DFT results

An O atom (of a hydroxyl; neighbours Ga at 1.81 Å (which has 4 O), Zn at 1.98 Å (4 O); H at 0.966 Å; 0.97 Å from the defect) at interstitial H (charge +1; as a hydroxyl; nearest metals Ga at 2.4 Å, Zn at 2.6 Å, Ga at 3.2 Å, In at 3.2 Å and Ga at 3.4 Å) in amorphous InGaZnO4 of low density (4.75 g/cm³) was studied in r2SCAN ΔSCF (remark: a learned potential made the glass; includes a lasting rearrangement of the glass; without the cell's charged background, about 0.2 eV higher per unit of positive charge), where its oxygen 1s core-level binding energy minus its mean value in the film without defects equals 1.65 eV.